C12H21N2NaS in P-1, hole carriers
functional: HSE06 + spin-orbit coupling
remark: The holes are so heavy that they may hop rather than move in bands, which the calculation assumes
600 K Seebeck coefficient when doped to 1e+18 carriers per cubic centimeter: 704 μV/K
600 K Seebeck coefficient when doped to 1e+19 carriers per cubic centimeter: 505 μV/K
600 K Seebeck coefficient when doped to 1e+20 carriers per cubic centimeter: 305 μV/K
600 K Seebeck coefficient when doped to 1e+21 carriers per cubic centimeter: 90 μV/K

AgScP2S6 in P-31c, electrons
functional: r2SCAN + spin-orbit coupling
600 K Seebeck coefficient when doped to 1e+18 carriers per cubic centimeter: -777 μV/K
600 K Seebeck coefficient when doped to 1e+19 carriers per cubic centimeter: -579 μV/K
600 K Seebeck coefficient when doped to 1e+20 carriers per cubic centimeter: -380 μV/K
600 K Seebeck coefficient when doped to 1e+21 carriers per cubic centimeter: -176 μV/K

AlZn2AgTe4 in I-42m, electron carriers
functional: HSE06 + spin-orbit coupling
600 K Seebeck coefficient when doped to 1e+18 carriers per cubic centimeter: -335 μV/K
600 K Seebeck coefficient when doped to 1e+19 carriers per cubic centimeter: -160 μV/K
600 K Seebeck coefficient when doped to 1e+20 carriers per cubic centimeter: -94 μV/K

BiCa2Ba2SbO in I4mm, electron carriers
functional: r2SCAN + spin-orbit coupling
remark: The undoped crystal's own electrons and holes change the coefficient by 10 μV/K or more up to 10¹⁸ per cm³ at 600 K and up to 10¹⁹ at 900 K, and the second set's often at heavier doping and lower temperature too. Those values hang on the gap, and on giving electrons and holes the same relaxation time. r2SCAN usually makes a gap too narrow. HSE06 gives these bands a gap of 0.39 eV
600 K Seebeck coefficient when doped to 1e+18 carriers per cubic centimeter: -128 μV/K
600 K Seebeck coefficient when doped to 1e+19 carriers per cubic centimeter: -207 μV/K
600 K Seebeck coefficient when doped to 1e+20 carriers per cubic centimeter: -83 μV/K

Ta2BaO6 in P-31m, electron carriers
functional: r2SCAN + spin-orbit coupling
remark: The electrons are so heavy that they may hop rather than move in bands, which the calculation assumes
600 K Seebeck coefficient when doped to 1e+18 carriers per cubic centimeter: -883 μV/K
600 K Seebeck coefficient when doped to 1e+19 carriers per cubic centimeter: -684 μV/K
600 K Seebeck coefficient when doped to 1e+20 carriers per cubic centimeter: -486 μV/K
600 K Seebeck coefficient when doped to 1e+21 carriers per cubic centimeter: -287 μV/K

hexagonal GaN, hole carriers
functional: HSE06 + spin-orbit coupling
600 K Seebeck coefficient when doped to 1e+18 carriers per cubic centimeter: 709 μV/K
600 K Seebeck coefficient when doped to 1e+19 carriers per cubic centimeter: 511 μV/K
600 K Seebeck coefficient when doped to 1e+20 carriers per cubic centimeter: 315 μV/K
600 K Seebeck coefficient when doped to 1e+21 carriers per cubic centimeter: 136 μV/K

V3InO9 in C2/c, electron carriers
functional: r2SCAN + spin-orbit coupling
600 K Seebeck coefficient when doped to 1e+18 carriers per cubic centimeter: -733 μV/K
600 K Seebeck coefficient when doped to 1e+19 carriers per cubic centimeter: -535 μV/K
600 K Seebeck coefficient when doped to 1e+20 carriers per cubic centimeter: -337 μV/K
600 K Seebeck coefficient when doped to 1e+21 carriers per cubic centimeter: -139 μV/K

Al3InP4 in P-43m, hole carriers
functional: HSE06 + spin-orbit coupling
600 K Seebeck coefficient when doped to 1e+18 carriers per cubic centimeter: 684 μV/K
600 K Seebeck coefficient when doped to 1e+19 carriers per cubic centimeter: 486 μV/K
600 K Seebeck coefficient when doped to 1e+20 carriers per cubic centimeter: 292 μV/K
600 K Seebeck coefficient when doped to 1e+21 carriers per cubic centimeter: 118 μV/K

Zn2CaSb2 in P-3m1, hole carriers
functional: HSE06 + spin-orbit coupling
600 K Seebeck coefficient when doped to 1e+18 carriers per cubic centimeter: 26 μV/K
600 K Seebeck coefficient when doped to 1e+19 carriers per cubic centimeter: 243 μV/K
600 K Seebeck coefficient when doped to 1e+20 carriers per cubic centimeter: 102 μV/K

ZnCaSi in P63/mmc, hole carriers
functional: r2SCAN + spin-orbit coupling
remark: The undoped crystal's own electrons and holes change the coefficient by 10 μV/K or more up to 10²⁰ per cm³ at 300 K, up to 10²⁰ at 600 K and up to 10²⁰ at 900 K, and the second set's often at heavier doping and lower temperature too. Those values, of which some even have their sign reversed, hang on the overlap, and on giving electrons and holes the same relaxation time. r2SCAN can close a real gap. HSE06 gives these bands no gap
600 K Seebeck coefficient when doped to 1e+18 carriers per cubic centimeter: -26 μV/K
600 K Seebeck coefficient when doped to 1e+19 carriers per cubic centimeter: -25 μV/K
600 K Seebeck coefficient when doped to 1e+20 carriers per cubic centimeter: -17 μV/K
600 K Seebeck coefficient when doped to 1e+21 carriers per cubic centimeter: 28 μV/K

RbSr4B3O9 in Ama2, electron carriers
functional: HSE06 + spin-orbit coupling
600 K Seebeck coefficient when doped to 1e+18 carriers per cubic centimeter: -487 μV/K
600 K Seebeck coefficient when doped to 1e+19 carriers per cubic centimeter: -292 μV/K
600 K Seebeck coefficient when doped to 1e+20 carriers per cubic centimeter: -121 μV/K

ZnBaOS in Cmcm, electron carriers
functional: HSE06 + spin-orbit coupling
600 K Seebeck coefficient when doped to 1e+18 carriers per cubic centimeter: -496 μV/K
600 K Seebeck coefficient when doped to 1e+19 carriers per cubic centimeter: -301 μV/K
600 K Seebeck coefficient when doped to 1e+20 carriers per cubic centimeter: -130 μV/K